Calculated properties

| crystal | space group | system | method | remark | result |
|---|---|---|---|---|---|
| spinel nickel orthogermanate | - | - | r²SCAN+U, with faces that a learned potential relaxed and DFT didn't | - | 5 nm particle formation energy from slabs optimized with a machine learning potential rather than DFT -1.434 eV/atom |
| Hf<sub>10</sub>Ga<sub>3</sub>C<sub>6</sub> | Pm | - | DFT (r2SCAN) | - | heat of formation -0.81 eV/atom |
| Ca<sub>6</sub>Ga<sub>2</sub>As<sub>2</sub>Se<sub>5</sub> | P6<sub>3</sub>/mmc | - | r²SCAN+rVV10 | - | D<sub>calc</sub> 4.15 g/cm³; formation energy ΔE<sub>cp</sub> relative to the most competing phases 12 meV/atom; cohesive energy 4.40 eV/atom |
| Y<sub>2</sub>BiO<sub>2</sub>(102) surface | Amm2 | - | DFT (r2SCAN) | on the O side of (102), next to Bi and Y | E<sub>a</sub>(H<sub>2</sub>* dissociation, r2SCAN) 0.75 eV; activation barrier E<sub>a</sub> for dissociative adsorption of H<sub>2</sub>(g) calculated with the r2SCAN functional 0.64 eV; r²SCAN co-adsorption energy of adjacent H<sub>2</sub> fragments 0.62 eV; r2SCAN transition-state energy for H<sub>2</sub> dissociation 0.64 eV |
| Be7P3ON9 | Pmm2 | - | r²SCAN+rVV10 | - | stabilisation energy of the self-trapped hole relative to the delocalised hole 0.07 eV; self-trapped hole level depth 1.02 eV |
| chromium(III) tantalate | I4<sub>1</sub>md | - | MS2 | - | D<sub>calc</sub> 7.57 g/cm³ |
| Cu<sub>16</sub>B<sub>16</sub>PoSe<sub>16</sub>S<sub>15</sub> | P1 | - | r²SCANh | - | total magnetic moment per atom 0.00 μB per atom |
| o-trizirconium tetranitride(001) surface | - | - | DFT (r2SCAN) | - | VBM depth below vacuum 5.31 eV |
| RbCuSe | Pnma | - | r²SCAN+rVV10 | - | average surface energy of the equilibrium crystal shape 0.38 J/m²; area fraction of the dominant facet family in the Wulff shape 29 %; equilibrium morphology flatness 1.01; elongation of the crystal's equilibrium form 1.19; Wadell sphericity of the Wulff polyhedron 0.94; formation energy of a 5 nm nanoparticle -0.705 eV/atom |
| BiHgO2Cl | P21/m | - | r²SCAN+D4 | - | D<sub>calc</sub> 8.13 g/cm³ |
| Ti2Pd5 | C2/c | (310) surface | DFT (r2SCAN) | - | E<sub>surf</sub> 1.84 J/m² |
| In$_{22}$MgS$_{48}$Sc$_{8}$Tc | #1 | - | DFT (r2SCAN) | - | K<sub>0</sub> 84 GPa |